{"compound": "amorphous 68.4SiO₂–21.7Y₂O₃–5.9Al₂O₃–3.9La₂O₃ (mol%)", "method": "r²SCAN+rVV10", "remark": "a learned potential made the glass", "density [g/cm^3]": 3.670, "E-modulus [GPa]": 85.1, "average number of nearest neighbors per cation": 5.07, "mean bond length ⟨d⟩ [Å]": 2.013, "per-atom formation energy [eV/atom]": -3.34}
{"compound": "amorphous 23.5Nb₂O₅–40.7ZrO₂–35.8TiO₂ (mol%)", "method": "r2SCAN meta-GGA", "remark": "a learned potential made the glass", "zero-frequency dielectric constant": 27.2}
{"compound": "a-Sb₄₀Se₅₄S₆", "method": "r2SCAN meta-GGA", "remark": "a learned potential made the glass", "zero-frequency dielectric constant": 26.8}
{"compound": "a-SiO₁.₁₇₂N₀.₅₅₂", "method": "r2SCAN meta-GGA", "remark": "a learned potential made the glass", "ΔE_form [eV/atom]": -2.197}